Computed values

r2SCAN + T-matrix and Boltzmann transport gives the P_i defect in alpha-Al2O3 (direction-averaged, q = +3, n_def = 1e20 cm⁻³, carrier-phonon scattering not included) (remark: this method missed its lab check on dopants that give free carriers; the defect's scattering is probably a little low) a lattice thermal conductivity at room temperature with defect scattering from force-constant changes only (defect mass neglected) of 27.7 W/m-K.
r2SCAN + T-matrix and Boltzmann transport predicts that the In_Si defect in 4H-SiC (4H polytype, Si(h) site, q = -1, no phonon-carrier scattering, directionally averaged) (remark: this method missed its lab check on dopants that give free carriers; the defect's scattering is probably a little low) has a lattice heat conductivity for 1 × 10¹⁷ defects per cubic centimetre at room temperature of 423 W/m-K, a κL at room temperature with 1 × 10¹⁸ defects/cm³ of 393 W/m-K, a κ_lat(300 K) at a defect concentration of 1×10¹⁹ cm⁻³ of 307 W/m-K and a lattice heat conductivity for 1 × 10²⁰ defects per cubic centimetre at room temperature of 167 W/m-K.
HSE06 (partly with r2SCAN force constants) + T-matrix and Boltzmann transport gives the Hf_Be defect in wurtzite BeO (#186) (direction-averaged, q = +2, n_def = 1e20 cm⁻³, carrier-phonon scattering not included) (remark: the same calculation in r2SCAN missed its lab check on dopants that give free carriers; the defect's scattering is probably a little low; rough, as a distortion around the defect is nearly unstable) a κL (300 K, defect IFC perturbation only) of 155 W/m-K.
PBEsol (partly with r2SCAN force constants) + T-matrix and Boltzmann transport predicts that C on In's site in zinc-blende InP (F-43m) (charge +1, no free-carrier scattering, 1e20 defects/cm³) (remark: the same calculation in r2SCAN missed its lab check on dopants that give free carriers) has a κ_lat at room temperature with the defects modeled as pure mass disorder of 28.8 W/m-K.
r2SCAN + T-matrix and Boltzmann transport gives the Ru_C defect in cubic diamond (C) (uncharged) (remark: this method missed its lab check) a lattice heat conductivity for 1 × 10¹⁷ defects per cubic centimetre at room temperature of 2310 W/m-K, a κL at room temperature with 1 × 10¹⁸ defects/cm³ of 2160 W/m-K, a κ_lat(300 K) at a defect concentration of 1×10¹⁹ cm⁻³ of 1530 W/m-K and a lattice heat conductivity for 1 × 10²⁰ defects per cubic centimetre at room temperature of 533 W/m-K.
r2SCAN + T-matrix and Boltzmann transport gives Se on Ge's site in zinc-blende GeSi (F-43m) (ordered model, charge +2, no free-carrier scattering, 1e20 defects/cm³) (remark: this method missed its lab check on dopants that give free carriers; the real, disordered material conducts heat much less well) a κ_lat at room temperature with the defects modeled as pure mass disorder of 126 W/m-K and a κL (300 K, defect IFC perturbation only) of 96.2 W/m-K.
PBEsol (partly with r2SCAN force constants) + T-matrix and Boltzmann transport gives the Ga vacancy in wurtzite GaN (#186) (q = -3, w/o free-carrier scattering, directional avg.) (remark: the same calculation in r2SCAN missed its lab check on dopants that give free carriers; the defect's scattering is probably a little low; a lower structure may have been missed; this charge state may not be the stable one) a lattice heat conductivity for 1 × 10¹⁷ defects per cubic centimetre at room temperature of 224 W/m-K, a κL at room temperature with 1 × 10¹⁸ defects/cm³ of 218 W/m-K, a κ_lat(300 K) at a defect concentration of 1×10¹⁹ cm⁻³ of 177 W/m-K, a lattice heat conductivity for 1 × 10²⁰ defects per cubic centimetre at room temperature of 84.2 W/m-K and a lattice thermal conductivity κL (300 K, 1e21 defects/cm³) of 26.6 W/m-K.
r2SCAN + T-matrix and Boltzmann transport predicts that the Na_Zn defect in ZnInGaO4 (#160) (ordered approximant, 1e20 defects/cc, each with charge -1, excl. free-carrier scattering, directional avg.) (remark: this method missed its lab check on dopants that give free carriers; the defect's scattering is probably a little low; the change in the bonds probably reaches beyond the atoms calculated; the real, disordered material conducts heat much less well) has a κL (300 K, defect IFC perturbation only) of 22.4 W/m-K.